Calculated properties

crystal; symmetry; system; functional; remark; electron work function [eV]
IrPt4Ni5; P4/mmm, #123; (1 1 0) slab, 7.6 Å slab; DFT (PBEsol); -; 5.41
NbNi4; Imma, #74; (0 0 1) slab, 18.3 Å slab; HSE12; -; 4.40
Zr2N; P-3m1, #164; (10-10) slab, 8.5 Å slab; v2-sregTM; -; 3.31
Cs2TcF6; P-3m1; (11-20) surface, 12.4 Å film; r2SCAN+SOC; -; 4.21
ZrMoS2Te2; Cm; sheet, 1 layer; rVV10; doubtful; 5.77
VNi2Al; Fm-3m, #225; (1 1 0) slab, 4.1 Å slab; DFT (LDA); -; 4.91
Y3Rh; Pnma, #62; (1 0 0) slab, 10.6 Å slab; DFT (PBEsol); -; 3.24
Nb3Ni5Sb5; C2; (100) surface, 13.8 Å film; DFT (PBEsol); doubtful: the k-mesh, or the interpolation on it, may be too coarse; 4.47